DFT results

Y$_{4}$CaCdSe$_{8}$ (F$\bar{4}$3m, cubic)
functional: PBEsol
formation enthalpy: -1.7 eV atom⁻¹

Mg$_{2}$SnGeN$_{4}$ (Pc, monoclinic)
functional: PBE
remark: doubtful: it includes the strain energy of another functional's geometry
formation enthalpy: -0.3 eV atom⁻¹

SnGeSi (C2/m)
functional: PBE
formation enthalpy: 0.1 eV atom⁻¹

Tl$_{3}$VSe$_{4}$ (I$\bar{4}$3m, cubic)
functional: MACE-MPA-0 (machine-learned potential)
formation enthalpy: -0.6 eV atom⁻¹

InGaZnO$_{4}$ (IGZO) (R3m, rhombohedral)
functional: MACE-MPA-0+D3(BJ) (machine-learned potential)
formation enthalpy: -1.9 eV atom⁻¹

SnSi$_{3}$ (P3, trigonal)
functional: MACE-MPA-0 (machine-learned potential)
formation enthalpy: 0.1 eV atom⁻¹

Sn$_{2}$PbSi$_{2}$Ge$_{5}$ (C2, monoclinic)
functional: PBE+D3(BJ)
remark: doubtful: it includes the strain energy of another functional's geometry
formation enthalpy: 0.1 eV atom⁻¹

NiFe (P$\bar{6}$m2, hexagonal)
functional: LDA
remark: doubtful: it includes the strain energy of another functional's geometry
formation enthalpy: 0.0 eV atom⁻¹

ZrTiN2 (R-3m)
functional: PBEsol
remark: doubtful: it includes the strain energy of another functional's geometry
formation enthalpy: -1.9 eV atom⁻¹

MnFeP$_{2}$S$_{6}$ (C2, monoclinic), two-dimensional (2D) nanosheet, layer number N = 1
functional: rev-vdW-DF2
formation enthalpy: -0.3 eV atom⁻¹

RbHg2 (Imma)
functional: PBE
remark: doubtful: it includes the strain energy of another functional's geometry
formation enthalpy: -0.2 eV atom⁻¹

Cu$_{3}$AgO$_{2}$ (R$\bar{3}$m, rhombohedral)
functional: PBE
formation enthalpy: -0.4 eV atom⁻¹

Ag$_{2}$Al$_{2}$Se$_{3}$S (C2, monoclinic)
functional: PBEsol
formation enthalpy: -0.6 eV atom⁻¹

Ni$_{2}$B (dinickel boride) (I4/mcm, tetragonal)
functional: MACE-MPA-0 (machine-learned potential)
formation enthalpy: -0.3 eV atom⁻¹
experiment: formation enthalpy = -63.8 kJ/mol, or -0.22 eV/atom (tetragonal, 298 K)

Zr$_{4}$CN$_{3}$ (C2/m, monoclinic)
functional: PBEsol
formation enthalpy: -1.6 eV atom⁻¹

Pb$_{2}$SSe (R$\bar{3}$m, rhombohedral)
functional: PET-MAD-S 1.6 (machine-learned potential)
formation enthalpy: -0.7 eV atom⁻¹

GaAlN$_{2}$ (Pmn2$_{1}$, orthorhombic)
functional: PBE
formation enthalpy: -0.9 eV atom⁻¹

Ba$_{4}$HfTiZr$_{2}$O$_{12}$ (I4/mmm, tetragonal)
functional: MACE-MPA-0 (machine-learned potential)
formation enthalpy: -3.4 eV atom⁻¹

Co$_{2}$Ni$_{3}$Cu$_{2}$ (R3m, rhombohedral)
functional: PET-OMat-S (machine-learned potential)
formation enthalpy: 0.0 eV atom⁻¹

In$_{8}$Ga$_{2}$PNAs$_{8}$ (C2, monoclinic)
functional: PBEsol
formation enthalpy: -0.1 eV atom⁻¹

TiTa$_{2}$NbO$_{8}$ (C2/m, monoclinic)
functional: PBE
formation enthalpy: -2.7 eV atom⁻¹

ZrScAg$_{6}$ (P$\bar{6}$m2, hexagonal)
functional: LDA
remark: doubtful: it includes the strain energy of another functional's geometry
formation enthalpy: -0.1 eV atom⁻¹

ScGaS$_{3}$ (P3m1, trigonal)
functional: r2SCAN
remark: doubtful: it includes the strain energy of another functional's geometry
formation enthalpy: -1.5 eV atom⁻¹

MgZn$_{3}$O$_{4}$ (Cm, monoclinic)
functional: PBEsol
formation enthalpy: -1.8 eV atom⁻¹